With DFT-PBEsol, we obtain for the (11-20) surface of VGe2Sb (R3m) (3.6 Å film) a surface energy of 0.84 J/m2.
In the lab, ZnTe (F-43m) shows a surface energy of 0.56 J/m² ((110) face, fracture energy, fracture experiments). Calculations on a (11-20)-oriented wurtzite ZnTe surface (P6₃mc) (d_slab = 8.5 Å) with DFT-PBE (remark: doubtful: it includes the strain energy of another functional's geometry) yield a surface energy of 0.19 J/m2.
With WC, we obtain for a (110)-oriented LiSi₂N₃ surface (Cmc2₁) (d_slab = 9.2 Å) (remark: doubtful: it includes the strain energy of another functional's geometry) a surface energy of 1.80 J/m2.
With revPBE+D3(BJ), we obtain for a (100)-oriented β-Ga₂O₃ surface (C2/m) (d_slab = 18.2 Å) a surface energy of 0.94 J/m2.
With DFT (LDA), we obtain for a (010)-oriented W₃Mo surface (Cmmm) (d_slab = 8.9 Å) a surface energy of 3.51 J/m2.
With revPBE, we obtain for a (010)-oriented Ta₂As₃P surface (Cm) (d_slab = 6.7 Å) (remark: doubtful: it includes the strain energy of another functional's geometry) a surface energy of 1.59 J/m2.
With DFT-PBEsol, we obtain for a (010)-oriented TaPtAl₂ surface (Pmc2₁) (d_slab = 5.7 Å) a surface energy of 2.45 J/m2.
With DFT-PBEsol, we obtain for a (100)-oriented FeCo₄ surface (C2/m) (d_slab = 3.6 Å) a surface energy of 2.87 J/m2.
Calculations on a (010)-oriented BaN₂ surface (C2/c) (d_slab = 6.5 Å) with DFT-r2SCAN yield a surface energy of 0.64 J/m2.
With DFT (LDA), we obtain for the (110) surface of xenotime YPO4 (I41/amd) (4.9 Å film) a surface energy of 1.19 J/m2.
With SCAN, we obtain for a (010)-oriented MgGeAs₂ surface (Pna2₁) (d_slab = 8.4 Å) (remark: doubtful: it includes the strain energy of another functional's geometry) a surface energy of 0.58 J/m2.
Calculations on a (11-20)-oriented CdZnS₂ surface (P3m1) (d_slab = 6.0 Å) with DFT (LDA) (remark: doubtful: it includes the strain energy of another functional's geometry) yield a surface energy of 0.51 J/m2.